Cl4 Hf1 I2 Rb2 (space group I4/mmm, no. 139) / HSE06 / calculated VBM–CBM gap: 4.07 eV
La1 O6 Rh1 Te1 (space group P-31c, no. 163) / GW (G₀W₀@r2SCAN) / calculated VBM–CBM gap: 3.99 eV
AuInP2 (space group C2/m) / HSE06 / calculated VBM–CBM gap: 0.00 eV
Cs2 Mn1 Np2 S6 (space group C2/m, no. 12) / HSE06 / calculated VBM–CBM gap: 2.19 eV
Cl2 Cu3 H6 Ni1 O6 (space group R-3m, no. 166) / HSE06 / calculated VBM–CBM gap: 3.81 eV
Ag2PdO2 (space group Immm) / HSE06 / calculated VBM–CBM gap: 1.12 eV
K1 Mn5 S8 (space group P-1, no. 2) / r2SCAN / calculated VBM–CBM gap: 0.35 eV
Ba1 Rb2 Se4 Zn2 (space group C2/m, no. 12) / r2SCAN+rVV10 / calculated VBM–CBM gap: 1.90 eV